[PBE] NbC/AlN (11 ML)/GaN at +0% strain with In in plane 2 of the channel (remark: planes in order from the GaN): sheet density = 18.1 10¹²/cm², mean energy barrier height = 1.99 eV, lowest buckling distance among the nitride planes = 0.58 Å, depth of the confined electron gas = 3.85 Å
[LDA] TiC on thirteen monolayers of aluminum nitride on GaN strained by +0%, with indium in atomic plane 5 of the channel (remark: planes in order from the GaN): sheet density = 24.2 10¹²/cm², mean energy barrier height = 2.19 eV, lowest buckling distance among the nitride planes = 0.55 Å, depth of the confined electron gas = 9.41 Å, subband splitting ΔE = 0.847 eV
[PBE] +0%-strained GaN with In in channel plane 4, capped by 7 ML of AlN and then NbN (remark: planes in order from the GaN): sheet density = 20.3 10¹²/cm², mean energy barrier height = 1.61 eV, lowest buckling distance among the nitride planes = 0.58 Å, depth of the confined electron gas = 7.91 Å, subband splitting ΔE = 0.997 eV